First-principles data

Li2MnSnSe4 in Pc | DFT (r2SCAN) | highest magnetic moment on any atom 4.29 μ_B | saturation magnetisation μ_0M_s 0.00 T | ferromagnetic stabilization energy relative to the lowest competing magnetic order -7 meV per magnetic atom
Fe7Ge3(20-1) surface in C2/m | DFT (r2SCAN) | electron work function 4.54 eV
LiSb4Te7 in P-3m1 | r²SCAN+rVV10 | magnetic moment per atom 0.00 μB per atom
Ca2Cu2Ga in Immm, pair: Cu Ga | a learned potential, in random cells that it relaxed and DFT didn't | MLIP ordering energy (MLIP-relaxed cells, no DFT relaxation) 43 meV atom⁻¹